AuLi$_{5}$As$_{2}$ (Pmma) by r2SCAN+rVV10 => mass density 4.89 g/cm3, formation energy with respect to competing phases 16 meV atom⁻¹, crystal binding energy relative to isolated atoms 2.95 eV atom⁻¹